DFT results

optB88-vdW//rev-vdW-DF2 predicts that the NiCl2* + H* → NiCl* + HCl* step on the (111) surface of NiSi, Ni/Si-terminated and precovered with 2.6 H per nm² (1.16 nm² cell) (remark: the same calculation in rev-vdW-DF2 missed its lab check on clean surfaces' barriers; the layer rearranges into a higher form than its reference, and a lower one may exist; the clean surface's value is doubtful; the barrier may be too low, as DFT didn't follow the whole path) has a coverage-induced shift of the transition-state energy from its clean-surface value, both relative to the gas phase of 0.55 eV. rev-vdW-DF2 gives the reaction N2H4* → 2 NH2* on Rh(211) precovered with 1.7 hfac per nm² (1.78 nm² cell, hfac: hexafluoroacetylacetonate) (remark: this method missed its lab check on clean surfaces' barriers; the layer has a lower arrangement that the search missed; the search may have missed a lower arrangement of the layer; the clean surface's cell may differ in width) a coverage-induced shift of the transition-state energy from its clean-surface value, both relative to the gas phase of -0.39 eV. optB88-vdW//rev-vdW-DF2 gives CH3CH(CH3)OH* → CH3CH(CH3)O* + H* on Mo(110) precovered with 4.5 N(CH3)2/nm² (1.12 nm² cell) (remark: the same calculation in rev-vdW-DF2 missed its lab check on clean surfaces' barriers; the layer rearranges into a higher form than its reference, and a lower one may exist; it binds differently on the clean surface) a coverage-induced shift of the transition-state energy from its clean-surface value, both relative to the gas phase of 0.76 eV. optB88-vdW//rev-vdW-DF2 predicts that the splitting of surface-bound SiH3CH3 into adsorbed SiH2CH3 and one hydrogen adatom on the silicon-terminated (112) face of tetragonal MoSi2 precovered with 16.9 fluorine atoms per square nanometer (1.24 nm² cell) (remark: the same calculation in rev-vdW-DF2 missed its lab check on clean surfaces' barriers; the layer has a lower arrangement that the search missed; the surface itself rearranges; the layer rearranges into a higher form than its reference, and a lower one may exist; may include a further rebuilding of the surface; only an estimate, as no saddle converged; it binds differently on the clean surface) has a coverage-induced shift of the transition-state energy from its clean-surface value, both relative to the gas phase of 1.00 eV. optB88-vdW//rev-vdW-DF2 predicts that the reaction CH3CH2OH* → CH3CH2O* + H* on Ru(0001) precovered with 1.3 dmpd per nm² (1.59 nm² cell, dmpd: 2,4-dimethylpentadienyl) (remark: the same calculation in rev-vdW-DF2 missed its lab check on clean surfaces' barriers; the clean surface's cell may differ in width) has a coverage-induced shift of the transition-state energy from its clean-surface value, both relative to the gas phase of 0.00 eV. rev-vdW-DF2 predicts that the reaction H2* → 2 H* on Al-terminated Al3Ti(110) precovered with 3.6 N(CH3)2 per nm² (1.4 nm² cell) (remark: this method missed its lab check on clean surfaces' barriers; DFT didn't follow the whole path; the clean surface's value is doubtful) has a coverage-induced shift of the transition-state energy from its clean-surface value, both relative to the gas phase of 0.04 eV. rev-vdW-DF2 predicts that the reaction Al(C2H5)3* → Al(C2H5)2* + C2H5* on Al-terminated RuAl(100) precovered with 2.5 Me-amd per nm² (1.61 nm² cell, Me-amd: N,N'-dimethylacetamidinate) (remark: this method missed its lab check on clean surfaces' barriers; the layer rearranges into a higher form than its reference, and a lower one may exist; the clean surface's cell may differ in width) has a coverage-induced shift of the transition-state energy from its clean-surface value, both relative to the gas phase of 0.79 eV. r2SCAN+rVV10//rev-vdW-DF2 gives the reaction Ir(EtCp)(chd)* → Ir(cyclo[CH2CHCHCHCHCH])(EtCp)* + H* on Ir(211) precovered with 1.6 (EtCp) per nm² (1.82 nm² cell, chd: 1,3-cyclohexadiene) (remark: the same calculation in rev-vdW-DF2 missed its lab check on clean surfaces' barriers; it binds differently on the clean surface; the clean surface's value is doubtful) a coverage-induced shift of the transition-state energy from its clean-surface value, both relative to the gas phase of 2.12 eV.